Computed values

Within PET-OMat-S (machine-learned potential), CaMnBi$_{2}$ [P4/nmm] (remark: not the ground state) is found to have a formation energy of -0.2 eV/atom.

hexagonal NbWP2Cl2 [P-6m2] was studied in SevenNet-0 (machine-learned potential) (remark: doubtful: it includes the strain energy of another functional's geometry), where its formation energy equals -0.4 eV/atom.

Within PBE, InAl$_{2}$ [I4/mmm] is found to have a formation energy of 0.1 eV/atom.

Within r2SCAN+rVV10, Zn$_{3}$Bi$_{2}$S$_{2}$Cl$_{8}$ [C2/m] is found to have a formation energy of -1.1 eV/atom.

Within MACE-MPA-0 (machine-learned potential), AuAg2Sb3 [Fmm2] is found to have a formation energy of 0.1 eV/atom.

NbCo$_{2}$Al [P4/mmm] was studied in PBE, where its formation energy equals -0.4 eV/atom.

Within TPSS, Ti$_{3}$W$_{2}$VN$_{6}$ [Amm2] (remark: doubtful: it includes the strain energy of another functional's geometry) is found to have a formation energy of -1.1 eV/atom.

Sr$_{2}$TiRuO$_{6}$ [P4/mmm] was studied in SevenNet-l3i5 (machine-learned potential), where its formation energy equals -2.5 eV/atom.

Within PET-MAD-S 1.6 (machine-learned potential), Y$_{3}$Ga$_{2}$Al$_{3}$N$_{8}$ [P3m1] is found to have a formation energy of -1.2 eV/atom.

SnSiGe$_{2}$ [P3m1] (P3m1 order with 17% unlike pairs) was studied in rSCAN (remark: doubtful: it includes the strain energy of another functional's geometry), where its formation energy equals 0.1 eV/atom.

Within SevenNet-l3i5 (machine-learned potential), SrHfCu10 [P6/mmm] is found to have a formation energy of 0.0 eV/atom.

AuGaBi2 [P4/mmm] was studied in MACE-MPA-0 (machine-learned potential), where its formation energy equals 0.1 eV/atom.

Within revTPSS, PdPt$_{3}$Si$_{4}$ [I4mm] (remark: doubtful: it includes the strain energy of another functional's geometry) is found to have a formation energy of -0.6 eV/atom.

Within PBEsol, Ta2CuAl [Pmmm] is found to have a formation energy of -0.1 eV/atom.

MoSeTe [R3m] was studied in rVV10, where its formation energy equals -0.3 eV/atom.

Within SevenNet-l3i5 (machine-learned potential), tetragonal SnO (remark: doubtful: it includes the strain energy of another functional's geometry) is found to have a formation energy of -1.3 eV/atom. In experiments on it, the formation enthalpy is -286 kJ/mol, or -1.48 eV/atom (tetragonal).

LiSbWO$_{6}$ [Imma] was studied in PBEsol, where its formation energy equals -1.8 eV/atom.

Al$_{2}$SbAs [P-4m2] was studied in PET-OMAD-S (machine-learned potential), where its formation energy equals -0.2 eV/atom.

Within PBEsol, HfZrS$_{4}$ [Pc] (remark: doubtful: it includes the strain energy of another functional's geometry) is found to have a formation energy of -1.6 eV/atom.

Mo$_{2}$Ru$_{2}$CP$_{3}$ [P3m1] was studied in PET-MAD-S 1.6 (machine-learned potential), where its formation energy equals -0.2 eV/atom.

Within LAK, SrPbSn$_{2}$O$_{6}$ [Amm2] (remark: doubtful: it includes the strain energy of another functional's geometry) is found to have a formation energy of -2.1 eV/atom.

Within LDA, LiCrC$_{2}$O$_{6}$ [R32] (remark: doubtful: it includes the strain energy of another functional's geometry) is found to have a formation energy of -1.8 eV/atom.

Within PBE, CsMnAs$_{2}$Te$_{7}$ [C2] is found to have a formation energy of -0.1 eV/atom.

Within r2SCAN+rVV10, Zr$_{4}$ZnGeC$_{2}$ [P-6m2] (remark: doubtful: it includes the strain energy of another functional's geometry) is found to have a formation energy of -0.8 eV/atom.

ScGaAl$_{2}$N$_{4}$ [Pm] was studied in PET-MAD-S 1.6 (machine-learned potential), where its formation energy equals -1.4 eV/atom.

Within r2SCAN, a 2D sheet of PdTa$_{2}$S$_{4}$Se$_{2}$ (remark: doubtful: it includes the strain energy of another functional's geometry) is found to have a formation energy of -0.9 eV/atom.

ZrPtSi [Pnma] was studied in PET-OMAD-S (machine-learned potential), where its formation energy equals -1.2 eV/atom.

Within PW91, a 2D sheet of WMoS$_{4}$ (remark: doubtful: it includes the strain energy of another functional's geometry) is found to have a formation energy of -0.9 eV/atom.

Within PET-OMat-S (machine-learned potential), Sn$_{2}$ZnS$_{2}$Se [Imm2] is found to have a formation energy of -0.4 eV/atom.

Within r2SCAN, Li$_{2}$TaNbO$_{6}$ [P4/mmm] is found to have a formation energy of -2.7 eV/atom.

Within PBE+D3, Al$_{2}$B$_{2}$N$_{3}$Sb [R3m] (remark: doubtful: it includes the strain energy of another functional's geometry) is found to have a formation energy of -0.5 eV/atom.

Within PBEsol, Ba$_{3}$Sn$_{2}$ [P4$_{3}$2$_{1}$2] (remark: doubtful: it includes the strain energy of another functional's geometry) is found to have a formation energy of -0.7 eV/atom.